Computed values

Calculations on Cl at the bcc Mo Σ17 (530)[001] symmetric tilt grain boundary (substituting on the most open Mo site, one solute atom per 0.87 nm²) with DFT (r2SCAN) (remark: this method missed its lab check) yield a segregation energy ΔE<sub>seg</sub> from a bulk Mo substitutional site (negative if bound) of -1.76 eV.